Computed values

InGeSe3 [P-31m] was studied in HSE06+D3, where its computed E_g^dir equals 1.95 eV, its computed band gap including spin-orbit coupling equals 1.35 eV, its ρ equals 5.81 g cm⁻³ and its decomposition energy (negative if stable) equals -43 meV/atom.
CuAl3P2Se2 [P-4m2] was studied in DFT-HSE06, where its computed E_g^dir equals 1.89 eV.